Computed values

- α-quartz SiO2 (space group P3221), B on Si's site next to interstitial H, charge -1, spin 1/2, about C1 symmetry, nucleus: O with 1 B at 1.47 Å and 1 Si at 1.58 Å, 2.35 Å from the atom with the most spin: HSE06 (remark: this charge is never the stable one) oxygen-17 hyperfine interaction tensor eigenvalue closest to zero -0.20 MHz, ¹⁷O A-tensor eigenvalue of intermediate magnitude -0.39 MHz, ¹⁷O HFC principal value Aii (greatest in magnitude) -19.0 MHz, core spin-polarisation contribution to A_iso(¹⁷O) 4.77 MHz
- germanium (space group Fd-3m), 60° perfect dislocation, Burgers vector 1/2⟨110⟩, line along ⟨110⟩, glide plane (111), core structure: glide set, with a 5/7 ring and a single period, dipole array with cores 20 Å apart: r2SCAN (remark: not checked against measurements) Kb²/4π 0.515 eV/Å, volume change per unit length of dislocation 2.2 Å³/Å
- amorphous InGaZnO4 of low density (5.24 g/cm³), O atom (of a hydroxyl; neighbours Zn at 2.01 Å (which has 4 O), Zn at 2.06 Å (5 O), In at 2.45 Å (6 O); H at 0.975 Å; 0.98 Å from the defect) at interstitial H (charge -1; as a hydroxyl; nearest metals Ga at 2.4 Å, Zn at 2.5 Å, Zn at 2.5 Å, In at 2.6 Å and In at 3.1 Å): r2SCAN (remark: not checked against measurements; a learned potential made the glass; metals trap two of the electrons, and in HSE06 such forms are almost never as stable as charge +1; includes a lasting rearrangement of the glass; without the cell's charged background, about 0.2 eV higher per unit of positive charge; with the core hole its sign may differ) O 1s BE shift (initial state only) vs. mean O BE of the defect-free film 0.12 eV, O 1s binding energy shift in the initial-state approximation, relative to the same atom without the defect 0.73 eV
- the gas-phase dissociation W(CO)3(PH3) → W(CO)3 + PH3: PBE0-D3(BJ)//ωB97X-D3(BJ) (remark: not checked against measurements) energy required to break the bond at T = 0 K 1.64 eV
- MoF6 on clean TiN(100), associative (non-dissociative) adsorption at 0.86 nm⁻²: vdW-DF2 (remark: the same calculation in r2SCAN+rVV10 missed its lab check) adsorption energy E_ads (negative = exothermic) -4.23 eV
- Zn and Hf co-doped wurtzite AlN (16.7% and 16.7% of cation sites, respectively), (0001)-oriented film at -3% biaxial strain, single Al32Zn8Hf8N48 special quasirandom structure, monodomain: r2SCAN (remark: not checked against measurements) stiffness matrix element C11 351 GPa, stiffness matrix element C12 167 GPa, stiffness matrix element C13 127 GPa, stiffness matrix element C33 336 GPa, stiffness matrix element C44 78 GPa
- a-In–Ga–Zn–O with cation ratio In:Ga:Zn = 1:3:6, In atom (neighbours O at 2.15, 2.18, 2.18, 2.18, 2.27 and 2.42 Å; nearest metal Zn at 3.14 Å; 2.69 Å from the defect) at interstitial H (charge +1; as a hydroxyl; nearest metals Zn at 2.5 Å, Zn at 2.7 Å, In at 2.7 Å, Zn at 2.7 Å and Ga at 2.8 Å): HSE06 on r2SCAN geometries (remark: such values missed their lab check, which had only other elements; a learned potential made the glass; includes a lasting rearrangement of the glass) ¹¹⁵In quadrupolar coupling constant C_Q 223 MHz, quadrupolar asymmetry parameter ηQ 0.67
- gas-phase reaction Ta(NtBu)(NEtMe)3 + HF → Ta(NtBu)F(NEtMe)2 + HNEtMe: transition-state theory on r2SCAN-D4//PBE0-D3(BJ) (remark: not checked against measurements; the reactants first form a complex; the barrier from the reactants' complex may be much higher) lg(k′/s⁻¹) at 200 °C and 100 Pa coreactant partial pressure, pseudo-first-order 6.7, lg(k′/s⁻¹) at 300 °C and 100 Pa coreactant partial pressure, pseudo-first-order 5.9, lg(k′/s⁻¹) at 400 °C and 100 Pa coreactant partial pressure, pseudo-first-order 5.3
- clean NiSi(010) slab (Miller indices referred to the Pnma cell with b shortest), Ti atom (in Cl3Ti; bonded to 3 Cl, and to 3 Si and 4 Ni of the surface) of reacted TiCl4 (split into Cl3Ti (on Ni and Si) and Cl (on Si)), surface coverage 0.89 nm⁻²: r2SCAN ΔSCF on r2SCAN+rVV10 geometries (remark: its lab check passed, but had no case like this; the thin slab distorts; the surface is metastable, as it has a lower form; its calibration, in a metal, may not carry over; other products may be lower; less sure for a transition metal in a compound) Ti 2p3/2 core-level binding energy (CLBE, Fermi-level reference, aligned to one measured peak) 454.53 eV
- amorphous Al2O3 film surface with an areal OH density of 7.2/nm², reaction O-H* + Ru(tmm)(CO)3 → O-Ru(CO)3(tmm·H)* (Ru(tmm)(CO)3 = tricarbonyl(trimethylenemethane)ruthenium) at a full inhibitor layer of acetylacetone (enol) (bound by Hacac + OH* → C5H7O2* + H2O; 3.6 per nm²), less one molecule per cell,, A = 1.11 nm² per cell: r2SCAN+rVV10 (remark: an unconfirmed saddle; one patch of a glass that a learned potential made; the slab has a lower form) H–C distance between the reacting atoms in the transition state 1.44 Å, Ru–O distance between the reacting atoms in the transition state 2.16 Å, smallest of 3 reacting O–H interatomic distances at the saddle point 0.96 Å, longest reacting O–H distance at the TS (of 3) 3.34 Å, Ru–C distance between the reacting atoms in the transition state 3.50 Å
- N2H4 adsorbate on a fluorinated wurtzite-type ZnO(10-10) slab, 11.9 F atoms/nm², associative (non-dissociative) adsorption at 0.75 nm⁻²: r2SCAN+rVV10 (remark: the surface is metastable, as it has a lower form; a bond of the surface opens) closest bonding distance of adsorbate N to surface Zn 2.03 Å, N-H(ads)···F hydrogen bond length (shortest, H···F) 1.91 Å, largest change in N–H bond distance upon adsorption 0.011 Å, largest Δd(N-N) on adsorption 0.009 Å
- Cu2O(100) model of the Cu native oxide, with 5.6 bridging OH sites per nm², reaction O-H* + WF6 → O-WF5* + HF, A = 1.43 nm², P = 10 Pa: transition-state theory on rev-vdW-DF2//r2SCAN+rVV10 (remark: not checked against measurements) Ea for desorption of the gaseous product (Arrhenius, 250 °C) 0.44 eV, log10 k_des (k_des in s⁻¹) for the gaseous product at 250 °C 11.3
- O-deficient, Sr-doped monoclinic ZrO2 (P21/c), 3.12% of cation sites holding Sr and 1.56% of O sites empty for charge neutrality, film constrained in plane to the (111) net of the polar phase, biaxially strained by +1%, own lowest-energy orientation, alloy modeled by one Zr31SrO63 SQS: PBEsol (remark: not checked against measurements) smallest pseudocubic lattice constant 4.950 Å, intermediate pseudocubic lattice constant 5.111 Å, long-axis lattice parameter of the pseudocubic cell 5.319 Å
- elementary step N(CH3)2* + * → CH3NCH2* + H* on TaSi2(10-12) with Si termination: RPBE//rev-vdW-DF2 (remark: not checked against measurements) ΔEr (each adsorbed species calculated separately) 0.33 eV
- platinum dialuminide (space group Fm-3m), H bound to the Al vacancy, hydrogen with 1 Pt and 1 Al in its coordination shell: PBEsol on rescaled r2SCAN geometries (remark: not checked against measurements) binding energy of interstitial hydrogen to the vacancy excluding ZPE (positive for attraction) 0.55 eV, energy released when the vacancy captures an interstitial H atom (positive if exothermic, with r²SCAN zero-point correction) 0.55 eV
- silicon (space group Fd-3m), substitutional V on the Si site at the Lomer dislocation core, Burgers vector 1/2⟨110⟩, line along ⟨110⟩, glide plane (001), core structure: 5/7 ring, one defect per 15.4 Å of line: HSE06 on r2SCAN geometries (remark: the same calculation in r2SCAN missed its lab check; the crystal between the cell's cores is strongly sheared) defect–dislocation binding energy at EF = EV + 0.23 eV, positive for attraction 1.29 eV, defect–dislocation binding energy at EF = EV + 0.93 eV, positive for attraction 1.30 eV